[GGA-PBE] In6SbBi5 in Pmm2, no. 25: lattice parameter along the a axis = 4.978 Å, b-axis lattice constant = 14.93 Å, c lattice constant = 4.986 Å, ρ_calc = 8.318 g/cm^3, average nearest-neighbor distance = 3.127 Å, shortest In nearest-neighbour distance = 3.074 Å